Simulation summary

Compound	Space group	Functional	Result
Sc8Ge3Te4Se	R-3m, #166	r2SCAN	⟨V_Bader⟩(Sc) 12.0 Å³; ⟨V_Bader⟩(Ge) 32.1 Å³; ⟨V_Bader⟩(Te) 37.2 Å³; ⟨V_Bader⟩(Se) 30.7 Å³
NiCu	P-3m1, #164	r2SCAN	⟨V_Bader⟩(Ni) 10.9 Å³; ⟨V_Bader⟩(Cu) 11.1 Å³
LiCuUTe3	P21/m	r²SCAN+rVV10	⟨V_Bader⟩(Li) 4.0 Å³; ⟨V_Bader⟩(Cu) 14.0 Å³; ⟨V_Bader⟩(U) 22.6 Å³; ⟨V_Bader⟩(Te) 38.6 Å³
CoGe2	Fm-3m, #225	r2SCAN	⟨V_Bader⟩(Co) 12.4 Å³; ⟨V_Bader⟩(Ge) 15.8 Å³